DFT results

- LuBiO3 in #161: HSE calculated lowest direct bandgap 4.41 eV, bandgap calculated with spin–orbit coupling (SOC) 3.74 eV
- orthorhombic Y3Ge5: r²SCAN formation energy -0.8 eV/atom
- Ti4Rh3 in I4/mmm: r²SCAN V/N 15 Å³/atom
- CdAlBiTe in #29: r²SCANh calculated lowest direct bandgap 1.07 eV, bandgap calculated with spin–orbit coupling (SOC) 0.60 eV, density ρ 5.94 g/cm^3, signed distance to the hull of all other phases (positive above) 8 meV per atom